DFT results

formula  symmetry  case  functional  remark  result
an isolated pair of neutral V and Cr atoms  -  lowest electronic state found, head-on collision, by centre-of-mass energy  scalar-relativistic MP2  not checked against measurements; less sure, as one determinant describes the pair poorly; far from CCSD(T), as second order isn't enough  distance of closest approach (at 1 eV) 1.223 Å; distance of closest approach (at 3 eV) 1.205 Å
amorphous InGaO_x (In/Ga = 3/1)  -  O atom (bonded to 3 In and 1 Ga; 3.58 Å from the defect) at interstitial H (charge -1; as H on metal; nearest metals In at 1.8 Å, In at 1.9 Å, Ga at 3.1 Å, In at 3.2 Å and In at 3.4 Å)  DFT (r2SCAN)  such values missed their lab check; a learned potential made the glass; usually not the lowest form at this charge; includes a lasting rearrangement of the glass  quadrupole coupling C_Q of ¹⁷O -2.64 MHz; field-gradient asymmetry η 0.78
NH₂/NH-terminated amorphous Si₃N₄ (4.3 NH₂/nm², 4.3 NH/nm²)  -  reaction N-H* + RuO4 → N-RuO3(OH)*, 1.16 nm² cell, gas at 10 Pa  transition-state theory on optB88-vdW//r2SCAN+rVV10  r2SCAN+rVV10 missed its lab check on sticking probabilities; a lower path may exist; a spin crossing wasn't calculated; an electron probably moves on adsorption; its edge-sharing tetrahedra may be unusually reactive; its electronic state is in doubt; one patch of a glass that a learned potential made; the slab has a lower form; with estimated vibrations  log10 of the rate constant of the reaction from the adsorbed state in s⁻¹ (250 °C) 2.3
SnS-type SnTe monolayer  -  at +4% strain along the zigzag axis with the other axis held, relaxed from a polar start  DFT (LDA)  not checked against measurements; the polar form is unstable; another form is lower than the polar one  lattice constant along the armchair axis 4.436 Å; lattice constant along the zigzag axis 4.613 Å; thickness between its outer atomic planes 3.06 Å; polar displacement of the metals along the armchair axis 0.066 Å; in-plane 2D polarization 67 pC/m; effective charge of a metal atom over its polar displacement 6.5 e
4H-carborundum  P6₃mc  Fe substitutional on Si (FeSi), 4H polytype, hexagonal (h) Si site, charge -1, 5 unpaired electrons, no free-carrier scattering, 1e20 defects/cm³  HSE06 (partly with r2SCAN force constants) + T-matrix and Boltzmann transport  the same calculation in r2SCAN missed its lab check on dopants that give free carriers; the defect's scattering is probably a little low; leaves out scattering by the defect's spin or reorientation  mean phonon-defect scattering rate from the force-constant change alone (2 THz) 0.068 ns⁻¹; mean phonon-defect scattering rate from the force-constant change alone (3 THz) 0.34 ns⁻¹; mean phonon-defect scattering rate from the force-constant change alone (4 THz) 1.1 ns⁻¹; mean phonon-defect scattering rate from the force-constant change alone (6 THz) 8.3 ns⁻¹; mean phonon-defect scattering rate from the force-constant change alone (8 THz) 61 ns⁻¹; mean phonon-defect scattering rate from the force-constant change alone (12 THz) 50 ns⁻¹
the gas-phase reaction Ti(NMe2)3(OiPr) → TiH(NMe2)3 + Me2CO  -  -  r2SCAN-D4//PBE0-D3(BJ)  not checked against measurements  reaction enthalpy at 298 K 215.4 kJ/mol
elementary step CH₂CO* + * → CH₂C* + O* on Mo(110)  -  -  RPBE//rev-vdW-DF2  -  activation barrier from the adsorbed reactant 0.54 eV; energy of the transition state relative to the gas-phase reactant -1.31 eV
amorphous InGaZnO4  -  Zn atom (bonded to 5 O; 2.40 Å from the defect) at an O vacancy holding two H (charge +2; as one H on metal and a hydroxyl; the missing O was bonded to 1 In and 2 Ga; nearest metals Ga at 1.9 Å, Ga at 2.1 Å, In at 2.3 Å, Zn at 2.9 Å and Zn at 3.1 Å)  LAK on r2SCAN geometries  such values missed their lab check; a learned potential made the glass; includes a lasting rearrangement of the glass  quadrupole coupling C_Q of ⁶⁷Zn -17.5 MHz
gaseous La(iPrCp)3  -  name: tris(isopropylcyclopentadienyl)lanthanum  ωB97M-V//ωB97X-D3(BJ)  -  C 2p share of the orbital emptied by vertical ionization 97 %; root-mean-square radius of the orbital emptied by vertical ionization 3.0 Å
a-In–Ga–Zn–O with cation ratio In:Ga:Zn = 1:4:1  -  O atom (bonded to 3 Ga; to 4 Ga without the defect; 2.64 Å from the defect) at an O vacancy holding two H (charge +2; as one H on metal and a hydroxyl; the missing O was bonded to 3 Ga; nearest metals Ga at 1.8 Å, Ga at 2.4 Å, Ga at 2.8 Å, Ga at 2.9 Å and Ga at 3.1 Å)  LAK on r2SCAN geometries  such values missed their lab check; a learned potential made the glass  quadrupole coupling C_Q of ¹⁷O -2.48 MHz
the transition state for diffusion of H into the Al/Ir-terminated IrAl(110) surface  -  the most weakly bound atom of an adsorbed layer of 9.8 H atoms/nm² (5 per cell), with the others left on the surface, between its most stable site up to 2.15 Å deep and that 2.15 to 4.3 Å deep  rev-vdW-DF2  -  largest displacement of a host atom (in the cell, from all its H atoms together) 0.18 Å; strain energy of the host lattice (in the cell, from all its H atoms together) 0.48 eV
elemental silicon (Si)  -  Ge–Co defect pair (Ge_Si–Coᵢ), charge +1, spin 1, about C2v symmetry, nucleus: Co with 9 Si at 2.42 to 2.75 Å and 1 Ge at 2.77 Å, part of the defect and with the most spin  r2SCAN on HSE06 geometries  -  net spin on the atom (in its Voronoi cell) 1.646 electrons
CCC(C)O/Ru(101̄1) adsorption system  -  -  r2SCAN+rVV10//rev-vdW-DF2  the same calculation in rev-vdW-DF2 missed its lab check  formation energy (against CH4(g), H2O(g) and H2(g)) 5.72 eV
structurally amorphous Cu₆₅Si₃₅  -  melt-quenched  DFT (PBEsol)  a learned potential made the glass  density of states at the Fermi level 0.27 states/(eV atom)
adlayer of EtCp on Ni/Si-terminated NiSi(010) (axes b < a < c)  -  1.73 nm² cell  rev-vdW-DF2  -  work function (2.3 per nm²) 3.62 eV; mean Bader charge per adsorbate (2.3 per nm²) -1.33 e; work function (2.9 per nm²) 3.73 eV; mean Bader charge per adsorbate (2.9 per nm²) -1.32 e; work function (3.5 per nm²) 3.65 eV; mean Bader charge per adsorbate (3.5 per nm²) -1.35 e
bare m-HfO₂(1̄11) surface  -  N atom (in C9H24HfN3; bonded to 2 C and Hf) of the adsorbed product of the step Hf(NEtMe)4 → Hf(NEtMe)3* + NEtMe*, coverage 0.76 per nm²  r2SCAN ΔSCF on r2SCAN+rVV10 geometries  not checked against measurements; the product may have lower forms  core-level N 1s binding-energy shift (relative to N bonded to 2 C and Hf in gaseous Hf(NEtMe)4) 0.15 eV; initial-state part of the N 1s shift (relative to N bonded to 2 C and Hf in gaseous Hf(NEtMe)4) 1.11 eV; final-state (screening) part of the N 1s shift (relative to N bonded to 2 C and Hf in gaseous Hf(NEtMe)4) -0.96 eV
gaseous AsCl2(NHtBu)  -  name: (tert-butylamino)dichloroarsine  ωB97X-D3(BJ)  -  Hirshfeld charge on the As atom 0.35 e; least positive Hirshfeld charge on one Cl atom -0.20 e; most positive Hirshfeld charge on one Cl atom -0.14 e; Hirshfeld charge on the tert-butylamido ligand -0.01 e
monoclinic hafnium zirconate (HfZrO₄)  Pc  O self-interstitial (Oᵢ), polar orthorhombic phase, Hf and Zr in alternate (001) planes, charge +1, spin 1/2, about C1 symmetry, nucleus: O with 1 O at 1.31 Å, 1 Hf at 2.14 Å and 1 Zr at 2.21 Å, part of the defect and with the most spin  hybrid DFT (HSE06)  this charge is never the stable one; the sign means little, as η is near 1  quadrupole coupling eQVzz/h of ¹⁷O -12.8 MHz; field-gradient asymmetry η 0.98
orthorhombic disilicon dinitride oxide (Si₂ON₂)  Cmc2₁  F substitutional on N (FN)  hybrid DFT (HSE06)  the host's gap may be too narrow  transition level above valence band (+2/0) 2.65 eV; transition level below conduction band (+2/0) 3.95 eV
amorphous SiO2 with 4.1 OH per nm²  -  reaction O-H* + Hf(NMe2)4 → O-Hf(NMe2)3* + HNMe2 (Hf(NMe2)4 = tetrakis(dimethylamido)hafnium) at a full inhibitor layer of 1,2,4-triazole (bound by triazole + OH* → C2H2N3* + H2O; 3.4 per nm²), 1.45 nm² cell, gas at 10 Pa  transition-state theory on r2SCAN+rVV10  not checked against measurements; a higher saddle may lie on the way; an unconfirmed saddle; one patch of a glass that a learned potential made; the slab has a lower form; with estimated vibrations  log10 of the prefactor of the reaction from the adsorbed state in s⁻¹ (250 °C) 13.1; log10 of the rate constant of the reaction from the adsorbed state in s⁻¹ (250 °C) 3.6
a-In–Ga–Zn–O with cation ratio In:Ga:Zn = 5:1:3  -  In atom (with a share of the trapped electrons; neighbours O at 2.14, 2.18 and 2.20 Å; nearest metal In at 2.84 Å; 4.04 Å from the defect) at interstitial H (charge -1; as a hydroxyl; nearest metals Zn at 2.5 Å, Zn at 2.6 Å, Zn at 2.6 Å, In at 2.9 Å and In at 2.9 Å)  LAK ΔSCF on r2SCAN geometries  not checked against measurements; a learned potential made the glass; metals trap two of the electrons, and in HSE06 such forms are almost never as stable as charge +1; includes a lasting rearrangement of the glass; without the cell's charged background, about 0.2 eV higher per unit of positive charge  core-level In 3d binding-energy shift (relative to its element's mean in the defect-free film) 0.04 eV
cubic copper (Cu)  Fm3̄m  pair of substitutional tungsten (replacing copper) and interstitial hydrogen atoms, 108-site supercell, 3.23 Å apart, sharing 3 host neighbours, H beside 6 Cu  PBEsol on rescaled r2SCAN geometries  not checked against measurements  binding energy (positive if they attract) -0.137 eV
C-type yttrium(III) oxide  -  Cl substitutional on O (ClO), in its lowest form at each charge  hybrid DFT (HSE06)  the supercell may bias an open shell's anisotropy; not checked against measurements  transition level above the valence band top at a hydrostatic volume change of -1.5% (0/-1) 5.218 eV; transition level above the valence band top at a hydrostatic volume change of +1.5% (0/-1) 5.141 eV; transition level above the valence band top at -2% biaxial strain in the (001) plane in the most favourable orientation (0/-1) 5.212 eV; transition level above the valence band top at +2% biaxial strain in the (001) plane in the most favourable orientation (0/-1) 5.102 eV; transition level above the valence band top at -1% strain under uniaxial stress along [110] in the most favourable orientation (0/-1) 5.185 eV; transition level above the valence band top at +1% strain under uniaxial stress along [110] in the most favourable orientation (0/-1) 5.167 eV
gas-phase dissociative ionization e⁻ + GeCl2(OiPr) → GeCl2⁺ + OiPr + 2 e⁻  -  -  r2SCAN-D4//ωB97X-D3(BJ)  not checked against measurements  thermochemical threshold energy at 0 K 11.80 eV
the gas-phase dissociative electron attachment e⁻ + SiH2(NHtBu)2 → SiH2(NHtBu)⁻ + NHtBu  -  -  PBE0-D3(BJ)//ωB97X-D3(BJ)  not checked against measurements  thermochemical threshold energy at 0 K 3.09 eV
the aqueous conversion of [Ru(NH3)(OH)4(H2O)] (octahedral, triplet) to [Ru(NH3)(OH)4(H2O)] (octahedral, singlet)  -  -  LC-ωPBE-D3(BJ)/SMD//B3LYP-D4 with no outer waters  not checked against measurements  standard Gibbs energy change at 25 °C 34.7 kJ/mol
reaction cod* → cyclo[CH2CH2CHCHCH2CHCHCH]* + H* on Rh(211)  -  cod: 1,5-cyclooctadiene  RPBE//rev-vdW-DF2  -  activation barrier from the adsorbed reactant 0.59 eV; energy of the transition state relative to the gas-phase reactant -0.36 eV
wurtzite GaN  P63mc  Sb on Ga's site, net spin 1 μB at charge +1 and 0 μB at charge 0  r2SCAN + one-dimensional multiphonon theory with HSE06 coupling  one vibration describes it poorly; near or past the s-wave limit, so it only shows fast capture; such values missed their lab check badly, and real capture can be far faster  direct multiphonon capture cross-section at 300 K (electron capture at charge +1) 8.8e-14 cm²
alpha-aluminium oxide  R3̄c  N–vacancy defect pair (NO–VAl), charge -1, spin 1/2, about C1 symmetry, nucleus: O with 3 Al at 1.76 to 1.83 Å, 2.76 Å from the atom with the most spin  DD-PBE0 on HSE06 geometries  -  isotropic ¹⁷O hyperfine coupling a -2.78 MHz; axial ¹⁷O hyperfine coupling b (A∥ = a + 2b) -1.91 MHz; quadrupole coupling eQVzz/h of ¹⁷O 3.12 MHz; net spin on the atom (in its Voronoi cell) 0.010 electrons
aluminium nitride (AlN)  -  vacant N site (VN), in its lowest form at each charge  DD-r2SCAN  not checked against measurements  lowest principal value of the elastic dipole (positive if it expands the crystal) (charge 0) -3.8 eV; middle principal value of the elastic dipole (positive if it expands the crystal) (charge 0) -2.4 eV; highest principal value of the elastic dipole (positive if it expands the crystal) (charge 0) 5.3 eV
tetragonal IrLaSi₃  I4mm  r2SCAN structure  r2SCAN+SOC + Boltzmann transport with a constant mean free path  the same calculation in r2SCAN missed its lab check  ordinary weak-field Hall coefficient at 295 K (negative if electron-like) (field along a) 0.436 ×10⁻¹⁰ m³/C; ordinary weak-field Hall coefficient at 295 K (negative if electron-like) (field along c) 1.72 ×10⁻¹⁰ m³/C; ordinary weak-field Hall coefficient at 295 K (negative if electron-like) (averaged over directions) 0.865 ×10⁻¹⁰ m³/C
amorphous In-Ga-Zn oxide (In:Ga:Zn = 3:1:1)  -  In atom (neighbours O at 2.06, 2.13, 2.14, 2.16 and 2.31 Å; nearest metal Zn at 3.05 Å; 4.32 Å from the defect) at an O vacancy (charge +1; the missing O was bonded to 2 In and 2 Zn; nearest metals Zn at 1.7 Å, In at 2.1 Å, Zn at 2.3 Å, In at 2.4 Å and In at 3.8 Å)  DFT (r2SCAN)  a learned potential made the glass; it may ionize in a larger cell; this form is never the stable one in HSE06  net s spin on the atom (in its PAW sphere) 0.004 electrons; net p spin on the atom (in its PAW sphere) 0.002 electrons; net d spin on the atom (in its PAW sphere) 0.001 electrons